Formula  Symmetry  Method  Result
monoclinic Ca2S2Se2Si  Cc  DFT-r2SCAN  mean nearest-neighbor distance d_NN(S) 2.127 Å; mean nearest-neighbor distance d_NN(Se) 2.278 Å
monoclinic Bi8S3Te9  Pm  r2SCAN+D3(BJ)  mean nearest-neighbor distance d_NN(S) 2.697 Å; mean nearest-neighbor distance d_NN(Te) 2.964 Å